Simulation summary

bare (10-10) face of AlN, surface Al atom (bonded to 3 N, and to N of the adsorbate; level with the adsorbate-free surface's top heavy atom; one of 2 alike) beside reacted SiH(NMe2)3 (split into C4H13N2Si (on Al and N) and C2H6N (on Al)), at a coverage of 1.08/nm² | r²SCAN ΔSCF on r²SCAN+rVV10 geometries (remark: its lab check passed, but had no case like this; other products may be lower) | Al 2p3/2 BE shift from the substrate signal: 0.11 eV | initial-state contribution to the substrate-referenced aluminum 2p3/2 binding-energy shift: 0.00 eV | final-state contribution to the Al 2p3/2 core-level shift relative to the substrate peak: 0.11 eV
bare C54-TiSi2(001), F atom (bonded to Si, and to Ti of the surface; one of 2 alike) of intact adsorbed SiF4, coverage 0.64 per nm² | RPBE ΔSCF on r²SCAN+rVV10 geometries (remark: not checked against measurements; the thin slab distorts; the surface is metastable, as it has a lower form; a bond of the surface opens) | ΔBE(F 1s) vs. F bonded to Si in SiF₄(g) (adsorbate-free surface work function Φ added): -5.04 eV
amorphous 4:2:3 indium-gallium-zinc oxide, O atom (neighbours Ga at 1.84 Å (which has 4 O), Zn at 1.91 Å (4 O), In at 2.16 Å (5 O); 3.35 Å from the defect) at interstitial H (charge -1; as H on metal; nearest metals In at 1.8 Å, Zn at 2.3 Å, In at 2.8 Å, Zn at 3.0 Å and Zn at 3.1 Å) | r2SCAN (remark: not checked against measurements; a learned potential made the glass; usually not the lowest form at this charge; without the cell's charged background, about 0.2 eV higher per unit of positive charge; with the core hole its sign may differ) | initial-state O 1s binding energy relative to the average for oxygen in the defect-free film: 0.46 eV | initial-state ΔBE(O 1s) vs. the same atom without the defect: 0.41 eV
dried amorphous SiO₂ surface exposing strained Si sites (free OH density 1.4 nm⁻²), reaction [C6H5N]H* + MoCl5 → [C6H5N]MoCl4* + HCl at a full inhibitor layer of aniline (bound by aniline → C6H6N* + H*; 1.4 per nm²), less one molecule per cell,, 1.45 nm² supercell | r²SCAN+rVV10 (remark: one patch of a glass that a learned potential made; the slab has a lower form) | H–Cl distance between the reacting atoms in the transition state: 1.47 Å | Mo–N distance between the reacting atoms in the transition state: 2.11 Å | N–H distance between the reacting atoms in the transition state: 1.42 Å | Mo–Cl distance between the reacting atoms in the transition state: 2.91 Å
surface-hydroxylated m-HfO₂(-111) (2.3 OH_t and 2.3 OH_br per nm²), C atom (in C3H5O2; bonded to 2 H and 2 C) of reacted EtCOOH (split into C3H5O2 (on Hf) and H (on O)), at a coverage of 0.76/nm² | r²SCAN on r²SCAN+rVV10 geometries (remark: other products may be lower) | initial-state Bader charge of C (no core hole): 0.03 e | Q_Bader of C (final state, incl. core-hole charge): -1.07 e | screening electrons gained by the adsorbate with the core hole (Bader count, which overstates charge transfer): 0.13
oxygen vacancy with 2 incorporated hydrogen atoms near the interface of amorphous SiO₂ on amorphous InGaZnO₄, at a depth of 1.6 Å in amorphous SiO₂ from interface 1 | HSE06 (remark: one site in one model; the passivant doesn't stay bonded at the defect; includes a wider rearrangement of the stack; its depth differs with its charge; not checked against measurements) | energy required to remove 2 H as free atoms, with EF at the VBM of amorphous InGaZnO₄: 10.29 eV | binding energy against dissociation into 2 free H atoms (positive = bound), at EF = EV + Eg/2 of amorphous InGaZnO₄: 7.67 eV
gaseous InH2(NHtBu)⁻, doublet, anion of: (tert-butylamido)dihydridoindium | ωB97X-D3(BJ) | Hirshfeld charge on In: -0.06 e | Hirshfeld partial charge of each terminal H ligand at the In center: -0.22 e | Hirshfeld charge on the tert-butylamido ligand: -0.48 e | Hirshfeld spin population on the In atom: 0.73 | Hirshfeld spin on each terminal H bound directly to the central In: 0.07 | Hirshfeld spin population on the tert-butylamido ligand: 0.14
the reaction BNB* → BN* + B* on Ir(111) | RPBE//rev-vdW-DF2 | forward activation barrier from the adsorbed reactant: 1.65 eV